DFT results

At the r2SCAN level, an O vacancy with added NH near the interface of amorphous HfO2 on amorphous In2O3 (5.4 Å into the amorphous HfO2 from interface 1) (remark: one site in one model; the passivant doesn't stay bonded at the defect; a nearby site is lower; a lower state of another sort isn't counted; includes a wider rearrangement of the stack; the same calculation in HSE06 missed its lab check) shows a (+4/+2) charge transition level above the a-In2O3 VBM of 0.63 eV and a (+2/0) charge transition level above the a-In2O3 VBM of 0.64 eV.